## RuCo2Ni2Si10 in R3m, #160, -1.5% uniaxial strain along [1-100]
PET-OMat-S (machine-learned potential) results
strain energy: 0.948 meV atom⁻¹
σ (uniaxial, tension positive): -1.638 GPa

## 8H-SiC in P63mc, -0.8% biaxial strain in the (10-10) plane
EDIP (force field) results
strain energy: 2.054 meV atom⁻¹
average of the two in-plane principal stresses (tension taken as positive): -4.003 GPa

## PdFe2 in P-3m1, #164
PET-OMat-S (machine-learned potential) results
lowest Γ-point phonon frequency excluding acoustic modes (imaginary reported as negative): -34.55 1/cm

## AgCuMn2Sb2 in P-4m2, #115, +1.5% biaxial strain in the (001) plane, other dimensions held
MACE-MPA-0 (machine-learned potential) results
strain energy: 2.987 meV atom⁻¹
average of the two in-plane principal stresses (tension taken as positive): 1.627 GPa